Calculated properties

VMoSb$_4$ (Cm); r2SCAN; resistivity times mean free path along worst axis 111 ×10⁻¹⁶ Ω m²
InGa7Sb8 (F-43m); r2SCAN+rVV10; elastic constant (C11) 84.5 GPa; elastic constant (C12) 38.9 GPa; elastic constant (C44) 41.2 GPa